Computed values

| Compound | System | Functional | Remark | Core-level W 4f7/2 binding energy (from the Fermi level, calibrated to one measured line) [eV] | Core-level W 4f7/2 binding-energy shift (relative to the substrate's own line) [eV] |
|---|---|---|---|---|---|
| bare W(110) surface | surface W atom (bonded to H and 10 W, and to 2 C of the adsorbate; 0.1 Å above the adsorbate-free surface's top heavy atom) beside intact adsorbed (2,4-dimethylpentadienyl)(ethylcyclopentadienyl)ruthenium, adsorption density 0.88 nm⁻² | RPBE ΔSCF on r2SCAN+rVV10 geometries | its lab check passed, but had no case like this; partly dissociated, with a bond stretched by over 18% | 31.46 | 0.07 |